DFT results

delafossite CuInO2 in R-3m, +2.4% shear strain between [11-20] and [1-100] by LDA → calculated band gap 0.30 eV